First-principles data

PET-OMat-S (machine-learned potential) predicts that Ni2TeSe [P-6m2] has a mean atomic volume of 16.9 A^3/atom.
DFT-PBE predicts that YInSi2O7 [C2] has a ρ of 4.372 g/cm^3, a mean nearest-neighbour distance of 1.747 Å, a cell parameter a of 6.820 Å, a b-axis length of 8.885 Å, a lattice constant c of 4.763 Å and a cell angle beta (conventional cell) of 101.8 degrees.